Simulation summary

Formula; Symmetry; Case; Theory; Result
Rb2B12H12; Fm-3; (111) surface, ending in 3 H over Rb; DFT (r2SCAN); surface energy γ 0.1 J/m2
Cu2MgGeTe4; I-42m; Li on Mg's site; hybrid DFT (HSE06); "(0/-) charge transition level above the VBM 0.05 eV; (0/-) charge transition level below the CBM 0.83 eV"